{"formula": "2H-WSe2", "sg": "P63/mmc", "case": "under +2.4% of biaxial strain in the (0001) plane", "xc": "PBE+D3(BJ)", "lattice constant a [Å]": 3.356, "lattice constant c [Å]": 12.69, "experiment": "unstrained WSe2 (hexagonal, P63/mmc): a = 3.29, c = 12.95 Å"}
{"formula": "MgZn2O3", "sg": "P3m1", "xc": "GGA-PBEsol", "lattice constant a [Å]": 3.254, "lattice constant c [Å]": 15.52}